DFT results

initially bare amorphous HfO2, then modified (added HF: 10.0 per nm²), recoil ejection of H from the surface, kick along the outward normal to the H atom, which has 1 H-F bond to the surface and lies 2.12 Å below the highest atom, 1.19 nm² cell at 0 K
functional: PBEsol on r2SCAN geometries
remark: not checked against measurements; a learned potential made the glass
single-point removal energy of neutral H with no geometry optimization: 6.02 eV